[r2SCAN shifted to the HSE06 gap] chalcopyrite MgGeP₂: long-wavelength limit of the optical refractive index n∞ = 2.87, high-frequency dielectric constant ε∞ = 8.26, refractive index n (λ = 589 nm) = 3.22, long-wavelength refractive-index anisotropy = 0.047, birefringence at 589 nm = 0.093, threshold energy for direct absorption of 1 per micrometer = 2.76 eV
[r2SCAN+rVV10 shifted to the HSE06 gap] C5H10Cl4N3O2P3 (space group P-1): long-wavelength limit of the optical refractive index n∞ = 1.66, high-frequency dielectric constant ε∞ = 2.74, refractive index n (λ = 589 nm) = 1.67, long-wavelength refractive-index anisotropy = 0.021, birefringence at 589 nm = 0.023, Abbe number = 54
[r2SCAN+rVV10 shifted to the HSE06 gap] C₇H₁₃ClN₂O (space group No. 2): long-wavelength limit of the optical refractive index n∞ = 1.70, high-frequency dielectric constant ε∞ = 2.89, refractive index n (λ = 589 nm) = 1.74, long-wavelength refractive-index anisotropy = 0.326, birefringence at 589 nm = 0.393, Abbe number = 22
[r2SCAN shifted to the HSE06 gap] CaMg(TeO₃)₂ (space group No. 15): long-wavelength limit of the optical refractive index n∞ = 1.84, high-frequency dielectric constant ε∞ = 3.39, refractive index n (λ = 589 nm) = 1.88, long-wavelength refractive-index anisotropy = 0.094, birefringence at 589 nm = 0.104, Abbe number = 28